Simulation summary

Formula & Space group & Method & Result \\
\hline
monoclinic B2SeS2 & P21/m & r2SCAN & volume 23.3 Å³/atom \\
RbBeCl3 & C2/m & diffusion Monte Carlo on cohesion (with LDA's fixed nodes) & cohesive energy by diffusion Monte Carlo 3.67 eV per atom \\
orthorhombic SrNiO2 & Cmcm & PBE & magnetic moment 0.12 μB/atom \\
BaAl2Si4 & Cmc21 & r2SCAN+D3 & density 3.31 g/cm³; energy above competing phases 40 meV/atom; states at Fermi level 0.068 per eV per atom \\
Y2Ni3Si5 & Ibam & r2SCAN & calculated band gap 0.00 eV \\
monoclinic LiCaAgC4 & Cm & HSE06 & calculated band gap 3.25 eV \\
tetragonal CaB2C2 & I4/mcm & r2SCAN & formation energy -0.43 eV/atom \\
tetragonal CsFeF4 & I-42m & HSE06 & calculated band gap 5.92 eV \\